Within r2SCAN-D4//ωB97X-D3(BJ), the ionizing electron–Mo(N₂) collision yielding N₂⁺ + Mo + 2e in the gas phase (remark: not checked against measurements) is found to have a thermochemical threshold at 0 K of 15.58 eV.
Within PBE0-D3(BJ)//ωB97X-D3(BJ), the gas-phase dissociative ionization e⁻ + NMe2Pr → (CH3)2NCH2CH2⁺ (rearranged) + CH3 + 2 e⁻ (parent molecule: N,N-dimethylpropylamine) is found to have a thermochemical threshold at 0 K of 8.39 eV.
Within r2SCAN-D4//ωB97X-D3(BJ), the dipolar dissociation (DD) channel e⁻ + SiHFCl → Cl⁻ + [SiHF]⁺ + e⁻ (gas phase) (remark: not checked against measurements) is found to have a thermochemical threshold at 0 K of 9.39 eV.
the gas-phase ion-pair formation e⁻ + P(tBu)Cl2 → PCl2⁻ + tBu⁺ + e⁻ was studied in CCSD(T)//ωB97X-D3(BJ) (remark: not checked against measurements), where its thermochemical threshold at 0 K equals 8.02 eV.
the gas-phase electron-impact dissociative ionization SnCl₂(NH₂) + e⁻ → Cl⁺ + SnCl(NH₂) + 2e⁻ was studied in PBE0-D3(BJ)//ωB97X-D3(BJ) (remark: not checked against measurements), where its thermochemical threshold at 0 K equals 15.00 eV.
Within r2SCAN-D4//ωB97X-D3(BJ), dissociative electron capture by gaseous AsH₂I to give AsHI⁻ and atomic hydrogen (remark: not checked against measurements) is found to have a thermochemical threshold at 0 K of 1.22 eV.
Within r2SCAN-D4//ωB97X-D3(BJ), the gas-phase dissociative electron attachment e⁻ + MoCl2(NH2) → MoCl(NH2)⁻ + Cl (remark: not checked against measurements; a ground state's spin is unsure) is found to have a thermochemical threshold at 0 K of 3.15 eV.
the gas-phase dissociative electron attachment e⁻ + Ru(allyl)I(CO)3 → RuI(CO)3 + allyl⁻ was studied in r2SCAN-D4//ωB97X-D3(BJ) (remark: not checked against measurements), where its thermochemical threshold at 0 K equals 2.06 eV.
the gas-phase dissociative electron attachment e⁻ + AlCl(NEt2) → Al(NEt2) + Cl⁻ was studied in CCSD(T)//ωB97X-D3(BJ) (remark: not checked against measurements), where its thermochemical threshold at 0 K equals -0.21 eV.
dissociative electron capture by gaseous AsHI to give AsH⁻ and atomic iodine was studied in CCSD(T)//ωB97X-D3(BJ) (remark: not checked against measurements), where its thermochemical threshold at 0 K equals 0.92 eV.
Within PBE0-D3(BJ)//ωB97X-D3(BJ), dissociative electron attachment to gas-phase TiCl₃(OH) producing TiCl₃⁻ and OH (remark: not checked against measurements) is found to have a thermochemical threshold at 0 K of 2.22 eV.
the dipolar dissociation (DD) channel e⁻ + CH₂BrI → I⁻ + [CH₂Br]⁺ + e⁻ (gas phase) was studied in PBE0-D3(BJ)//ωB97X-D3(BJ) (remark: not checked against measurements), where its thermochemical threshold at 0 K equals 7.86 eV.
dissociative electron attachment to gas-phase CoI(CO)₂ producing CoI(CO)⁻ and CO was studied in PBE0-D3(BJ)//ωB97X-D3(BJ) (remark: not checked against measurements), where its thermochemical threshold at 0 K equals -0.70 eV.
Within r2SCAN-D4//ωB97X-D3(BJ), the gas-phase dissociative electron attachment e⁻ + WF6(NMe3) → WF5(NMe3)⁻ + F (remark: not checked against measurements) is found to have a thermochemical threshold at 0 K of 2.83 eV.
the gas-phase dissociative ionization e⁻ + SiH2ClBr → SiH2Cl + Br⁺ + 2 e⁻ was studied in ωB97M-V//ωB97X-D3(BJ) (remark: not checked against measurements), where its thermochemical threshold at 0 K equals 15.67 eV.
the gas-phase ion-pair formation e⁻ + Si(NMe2)3(OMe) → Si(NMe2)2(OMe)⁺ + NMe2⁻ + e⁻ was studied in r2SCAN-D4//ωB97X-D3(BJ) (remark: not checked against measurements), where its thermochemical threshold at 0 K equals 8.91 eV.
Within r2SCAN-D4//ωB97X-D3(BJ), the gas-phase dissociative ionization e⁻ + AlCl2(NHtBu) → AlCl2 + NHtBu⁺ (rearranged) + 2 e⁻ (remark: not checked against measurements) is found to have a thermochemical threshold at 0 K of 9.05 eV.
the gas-phase dissociative ionization e⁻ + InMeBr → InBr + CH3⁺ + 2 e⁻ was studied in r2SCAN-D4//ωB97X-D3(BJ) (remark: not checked against measurements), where its thermochemical threshold at 0 K equals 10.75 eV.
NH⁺ formation from gas-phase HNO (e⁻ + HNO → NH⁺ + O + 2e⁻) was studied in B2GP-PLYP-D3(BJ)//ωB97X-D3(BJ) (remark: not checked against measurements; a ground state's spin is unsure), where its thermochemical threshold at 0 K equals 18.38 eV.
the gas-phase dissociative electron attachment e⁻ + CoMe(CO) → CoMe⁻ + CO was studied in B2GP-PLYP-D3(BJ)//ωB97X-D3(BJ) (remark: not checked against measurements; a ground state's spin is unsure), where its thermochemical threshold at 0 K equals 1.54 eV.
AlH⁺ formation from gas-phase AlHBr (e⁻ + AlHBr → AlH⁺ + Br + 2e⁻) was studied in ωB97M-V//ωB97X-D3(BJ) (remark: not checked against measurements), where its thermochemical threshold at 0 K equals 10.98 eV.
Within r2SCAN-D4//ωB97X-D3(BJ), the gas-phase dissociative electron attachment e⁻ + Ir(MeCp)(cod) → Ir(cod)⁻ + MeCp (cod: 1,5-cyclooctadiene) (remark: not checked against measurements) is found to have a thermochemical threshold at 0 K of 4.18 eV.
the gas-phase dissociative electron attachment e⁻ + InEtCl2 → InCl2 + C2H5⁻ was studied in PBE0-D3(BJ)//ωB97X-D3(BJ) (remark: not checked against measurements), where its thermochemical threshold at 0 K equals 2.75 eV.
the gas-phase dissociative ionization e⁻ + SnMe2(tBu) → SnMe2⁺ + tBu + 2 e⁻ was studied in r2SCAN-D4//ωB97X-D3(BJ) (remark: not checked against measurements), where its thermochemical threshold at 0 K equals 8.72 eV.